{"formula": "N on Si's site near the interface of pseudomorphic Si0.75Ge0.25 on Si(001)", "case": "3.7 Å into the Si from interface 1, at a site bonded to 4 Si", "xc": "TASK", "remark": "one site in one model; one charge is only metastable; the same calculation in HSE06 missed its lab check", "(+1/0) charge transition level above the VBM of Si₀.₇₅Ge₀.₂₅ [eV]": -0.11}